Simulation summary

BiPbAu [P3m1, trigonal] by DFT (r2SCAN) → mean atomic volume 29.5 Å³ per atom
Au₅Pt [P6̄2m, hexagonal], under uniaxial strain of -1% in the [11̄00] direction by DFT (PBEsol) (remark: doubtful) → strain energy 0.897 meV per atom
Zn₃Mg₂S₄Se [Imm2, orthorhombic] by DFT (r2SCAN) (remark: doubtful) → hole effective mass mh* harmonically averaged over directions 0.564 m0
Cr₂Ti₂HfN₅ [R3m, rhombohedral], -2.4% (101̄0) biaxial strain by DFT (PBEsol) → magnetization M 0.37 Bohr magnetons per atom
BiLi₃Se₄ [I4/mmm, tetragonal] by DFT (PBEsol) → mean atomic volume 21.1 Å³ per atom
Al₈N₄AsP₃ [Cm, monoclinic], under uniaxial strain of +0.75% in the [010] direction by hybrid DFT (HSE06) → mean atomic volume 14.8 Å³ per atom
indium(III) oxide (In₂O₃) [Cmc2₁, orthorhombic], +3% (001) biaxial strain by hybrid DFT (HSE06) → lattice parameter along the a axis 11.51 Å, cell length b 6.432 Å, c lattice constant 5.472 Å, crystal density 4.553 g/cm^3, average nearest-neighbour interatomic distance 2.012 Å, minimum distance from O to its nearest neighbors 1.979 Å [measured: unstrained In2O3 (cubic, Ia-3): density 7.18 g/cm³ (298 K)]
W₅Nb₄ [C2/m, monoclinic] by DFT (PBEsol) → mean atomic volume 16.4 Å³ per atom
thallium lead trichloride (TlPbCl₃) [Pnma, orthorhombic], using the TlPbBr₃ cell parameters by DFT (r2SCAN) (remark: doubtful: a control may not isolate what it is meant to, or may not be quite as described) → CBM effective mass 0.51 m0
Al₂Cd₂SiGeO₈F₂ [C2, monoclinic], under uniaxial strain of -0.8% in the [010] direction by DFT (PBEsol) → mean atomic volume 10.9 Å³ per atom
In₃Ga₄N₇ [R3m, rhombohedral] by DFT (PBEsol) → second-order elastic constant C33 331.0 GPa, second-order elastic constant C44 59.52 GPa, Poisson's ratio (Voigt–Reuss–Hill average) 0.301, empirically estimated Vickers hardness 10.97 GPa, longitudinal sound velocity vl (polycrystalline) 6.249 km s⁻¹, transverse elastic wave velocity in the polycrystal 3.335 km s⁻¹
Hf₆GeAs₂ [P6̄2m, hexagonal], P6̄2m-ordered, unlike-pair fraction 50% by DFT (PBEsol) → average DOS within approximately ±0.4 eV of the Fermi level 0.430 states/eV per atom